Computed values

| formula | space group | method | remark | result |
|---|---|---|---|---|
| AlCuMg₂Se₄ | I4̄2m, tetragonal | DFT-PBEsol | - | softest optical mode frequency at q = 0 (negative if unstable) 61.99 cm-1; mean electronic dielectric constant ε_∞ 6.315; isotropic average of the lattice thermal conductivity tensor at 300 K 5.839 W m-1 K-1; phonon thermal conductivity perpendicular to the c-axis at 300 K 6.079 W m-1 K-1; phonon thermal conductivity along the c-axis at 300 K 5.358 W m-1 K-1; isotopically pure lattice thermal conductivity κ_pure at 300 K, averaged over x, y and z 5.970 W m-1 K-1 |
| Cu₄RhPtMg₂ | I4/mmm, tetragonal | DFT (LDA) | doubtful: it includes the strain energy of another functional's geometry | heat of formation -0.27 eV atom⁻¹ |